- Se grain-boundary diffusion in fcc Ag along the Σ5 (310)[001] symmetric tilt boundary: RPBE (remark: the same calculation in r2SCAN missed its lab check; may depend on the cell's width) barrier to selenium migration by an interstitial or interstitialcy mechanism along [001] 0.28 eV